Calculations on Eu2O2(CN2) (space group P-3m1, #164) with r²SCAN yield a Eu 5d PDOS at EF (states/eV/Eu atom) of 0.015, a Eu 4f PDOS at EF (states/eV/Eu atom) of 0.63, a C 2p PDOS at EF (states/eV/C atom) of 0.001, an O 2p PDOS at EF (states/eV/O atom) of 0.066 and a N 2p PDOS at EF (states/eV/N atom) of 0.11.
Calculations on calcium titanium sulfide (CaTi2S4) (space group P-1, #2) with r²SCAN yield a nearest-neighbour Ti–S distance of 2.42 angstrom and a nearest-neighbour Ca–S distance of 2.75 angstrom.
With HSE06, we obtain for C7H5Cl2NS (space group P21/c, #14) a theoretical band-gap energy of 3.79 eV.
Calculations on barium bismuth arsenide (Ba3BiAs) (space group P21/c, #14) with r²SCAN+rVV10 yield a conduction-band density-of-states effective mass of 0.26 mₑ, a conduction band effective density of states Nc at 300 K of 3.2e+18 cm⁻³, a gap to the next-higher conduction band of 0.26 eV, a hole eff. mass of 1.9 mₑ, a valence band DOS mass of 5.2 mₑ and an effective density of states at the valence band edge at 300 K of 3e+20 cm⁻³.
With r²SCAN+U, we obtain for double perovskite Mn2FeReO6 an elastic tensor component C11 of 247 GPa, an elastic tensor component C12 of 139 GPa, an elastic tensor component C13 of 93.3 GPa, an elastic tensor component C22 of 294 GPa, an elastic tensor component C23 of 112 GPa and an elastic tensor component C33 of 190 GPa.
With r²SCAN+rVV10, we obtain for C4H14O8P2Zn (space group C2/c, #15) an average Zn Bader charge of 1.42 e, an average H Bader charge of 0.30 e, an average C Bader charge of -0.34 e, an average P Bader charge of 3.65 e and an average O Bader charge of -1.45 e.
With r²SCAN, we obtain for YMg4Zn intermetallic (space group Pmma, #51) a G of 23.9 GPa, a Young's modulus E of 61.3 GPa, a Poisson ratio (ν) of 0.28, a calculated density of 3.06 g/cm^3, a bulk modulus of elasticity of 46.7 GPa and a universal anisotropic index of 4.8.
Calculations on C8H6ClNO3 (space group P43, #78) with r²SCAN+rVV10 yield an average C Bader charge of 0.48 e, an average H Bader charge of 0.20 e, an average O Bader charge of -1.18 e, an average N Bader charge of -1.26 e and an average Cl Bader charge of -0.21 e.
With r²SCAN+U, we obtain for Cu2V3Sb(PO4)6 (space group P1, #1) a d(log moment)/d(log volume) of -0.12 and a bulk modulus of elasticity of 90.9 GPa.
Calculations on cobalt platinum germanide (CoPtGe2) (space group P21/m, #11) with r²SCAN yield an optical dielectric constant (real part, 633 nm) of 7.9 and an Im(ε) at 633 nm of 23.
Calculations on magnesium palladium antimonide (MgPd6Sb2) (space group C2/m, #12) with r²SCAN (remark: metallic, and in good metals electrons carry most of the heat) yield a ratio of bulk to shear moduli (K/G) of 3.89, a longitudinal sound velocity of 4.22 km/s, a transverse wave speed cT of 1.84 km/s, an average elastic wave velocity vm of 2.08 km/s, a Debye temperature θD of 244 K and a lower limit of lattice thermal conductivity of 0.68 W/(m·K).
With r²SCAN, we obtain for strontium lanthanum manganese nitride (SrLaMnN4) (space group P21/m, #11) an E_hull of 71 meV/atom, a cohesive energy Ec of 4.92 eV per atom and a calculated density of 5.11 g/cm^3.